- tetragonal Bi5InNa2 (2 1 3) surface [I4/mmm, #139]: r2SCAN+rVV10 γ_surf 0.42 J/m2
- hexagonal MgPRh (21-31) surface [P-62m, #189]: DFT (r2SCAN) γ_surf 1.25 J/m2
- monoclinic GeRhS (1 0 0) surface [P21/c, #14]: DFT (r2SCAN) γ_surf 0.96 J/m2
- monoclinic AgBi3O6 (1 0 1) surface [P2/m, #10]: DFT (r2SCAN) γ_surf 0.41 J/m2
- tetragonal InPr2Pt2 (2 1 1) surface [P4/mbm, #127]: DFT-PBEsol γ_surf 1.08 J/m2
- tetragonal CoTc8 (4 1 1) surface [I4/mmm, #139]: DFT (r2SCAN) γ_surf 2.30 J/m2
- orthorhombic In6PdSn2 (0 1 0) surface [Amm2, #38]: r2SCAN+rVV10 γ_surf 0.58 J/m2
- cubic CrF6K2Na (2 1 0) surface [Fm-3m, #225]: r2SCAN+U γ_surf 0.60 J/m2
- tetragonal BV2 (3 3 2) surface [I4/m, #87]: DFT (r2SCAN) γ_surf 3.60 J/m2
- orthorhombic CrO7SbY2 (0 1 1) surface [Imma, #74]: DFT (r2SCAN) (remark: may be polar) γ_surf 1.30 J/m2
- alpha-trisilicon tetranitride (10-10) surface: DFT (r2SCAN) (remark: may be polar) γ_surf 2.86 J/m2 [expt.: Si3N4 (phase not stated): mean surface energy = 1.8 J/m² (powder, clean, not oxidised)]
- orthorhombic CuGe4Ti2 (0 6 1) surface [Cmcm, #63]: DFT (r2SCAN) γ_surf 1.32 J/m2
- SrNd2Al2O7 [I4/mmm], (101) surface: r2SCAN+rVV10 γ_surf 1.76 J/m2
- monoclinic barium superoxide (0 0 1) surface [C2/c, #15]: DFT (r2SCAN) γ_surf 0.28 J/m2
- rhombohedral BiLi3S3 (11-23) surface [R-3, #148]: DFT (r2SCAN) γ_surf 0.34 J/m2
- MnP-type palladium monogermanide (0 0 1) surface: r2SCAN+rVV10 γ_surf 1.44 J/m2